Computed values

crystal; case; functional; remark; gas-phase electronic component of the free-energy barrier at 25 °C [kJ mol⁻¹]; continuum solvation contribution to ΔG‡ at 25 °C [kJ mol⁻¹]; zero-point energy contribution to the Gibbs free energy of activation at 25 °C [kJ mol⁻¹]; thermal enthalpy contribution to ΔG‡ at 25 °C [kJ mol⁻¹]; activation entropy term −TΔS‡ at 25 °C [kJ mol⁻¹]
HF-mediated Si–Ge bond scission in the SiGe model cluster Si(GeH3)2F-GeH3 in water; plus 3 explicit H2O, etchant conc. 1 M, proceeding associatively; ωB97M-V/SMD//B3LYP-D4; "this method missed its lab check; ωB97M-V's barriers for Ge and SiGe are far above those from measured etch rates"; 99.1; -71.2; 1.7; 3.1; 44.4
reaction Si(OH)3-SiH3 + F⁻ (Si-Si cleavage, aqueous, Si cluster model); plus 3 explicit H2O, etchant conc. 1 M, proceeding associatively; ωB97M-V/SMD//B3LYP-D4; this method missed its lab check; -123.1; 99.1; 11.5; -3.9; 63.2